DFT results

beta-stannous selenide
functional: r2SCAN
remark: doubtful: it includes the strain energy of another functional's geometry
ΔEf: -0.44 eV/atom
measured: formation enthalpy -94.5 kJ/mol (β, 298 K)

Mo3 S2 Se4 Sn1 Te2 (space group P3m1)
functional: GAM
remark: doubtful: it includes the strain energy of another functional's geometry
ΔEf: -0.16 eV/atom

InSb (indium monoantimonide) (space group Pmna), under uniaxial strain of -3% in the [001] direction
functional: r2SCAN
near-Fermi-level density of states (DOS, window half-width ≈ 0.4 eV): 0.491 states/eV per atom
uniaxial normal stress (compression negative): -2.700 GPa

Hf2 Ir3 Ru3 Sc3 Zr1 (space group Imm2), -1.5% equibiaxial strain in (010)
functional: r2SCAN
unit-cell edge length a: 4.500 Å
lattice constant b: 13.87 Å
lattice parameter c: 6.353 Å
density ρ: 12.25 g/cm³
mean nearest-neighbour distance: 2.752 Å
d_min(Sc–first shell): 2.748 Å

GdYIn2Al4 (space group P4/mmm)
functional: HSE06
calculated E_gap: 0.00 eV

S3 Se1 Sn1 V1 (space group Ima2), +2% equibiaxial strain in (001)
functional: PBEsol
cell volume per atom: 22.4 Å3/atom

Al2 C4 Nb1 Si5 (space group P3m1)
functional: PET-OMAD-S (machine-learned potential)
minimum optical phonon frequency ω_min at the Γ point (imaginary modes negative): -26.92 cm^-1

Ga1 N4 Sc2 Y1 (space group P1), ordering with P1 symmetry, 54% of pairs unlike
functional: TM
mh* (harmonic average over directions): 0.506 m0